[LDA + Kubo-Greenwood on PBEsol geometries] Ir (Fm-3m), randomly placed Pd atoms on Ir sites, 12.0 per 100 lattice sites, atoms at rest, averaged over directions (remark: spin-orbit coupling, which is left out, would probably raise it): residual resistivity = 14.8 μΩ cm, residual resistivity per defect concentration = 1.2 μΩ cm per % of sites
[r²SCAN + Kubo-Greenwood on PBEsol geometries] nickel silicide (NiSi) (Pnma), magnesium atoms randomly occupying silicon lattice sites, 6.2 per 100 lattice sites, or 12% of the Si sites, atoms at rest, averaged over directions (remark: a cell changed shape, which a film might not allow): residual resistivity = 53.3 μΩ cm, residual resistivity per defect concentration = 8.5 μΩ cm per % of sites
[PBEsol + Kubo-Greenwood] Ta (Im-3m), argon atoms randomly occupying tantalum lattice sites, 3.0 per 100 lattice sites, atoms at rest, averaged over directions (remark: many defects may have changed form on relaxing): residual resistivity = 22.5 μΩ cm, residual resistivity per defect concentration = 7.5 μΩ cm per % of sites